Calculated properties

Compound  System  Method  Remark  E_seg,FS (substitutional site in bulk RuAl, solute on the RuAl fracture surface, negative if favourable) [eV]
S substituting for Al at the metastable form of the coincidence interface of RuAl(110) with O-terminated α-quartz SiO2(0001)  solute coverage 1 atom per 1.26 nm², 10:6 coincidence cell, 0° rotation, SiO2 strained 1.1% and -1%  DFT-r2SCAN  not checked against measurements; an idealized interface, with no sites tried inside the SiO2; the partner has distorted; the clean interface may be only metastable; may not be fully relaxed; the host has moments that may be an artifact; the interface was relaxed in a higher electronic state; the conductor would break within itself first; the fracture surfaces are metastable; the bare oxygen-rich face may have a lower form  -2.67